RbIn2As2 (20-1) in C2/m, no. 12 by r2SCAN+rVV10 => vacuum work function 4.39 eV
HfZr4O (71-1) in C2/c, no. 15 by DFT-r2SCAN => vacuum work function 3.34 eV
Sc2Rh3In in P-3m1, (0001) surface by DFT-r2SCAN => vacuum work function 3.13 eV
Ti3SnN2 (10-10) in P6_3/mmc, no. 194 by DFT-r2SCAN => vacuum work function 3.35 eV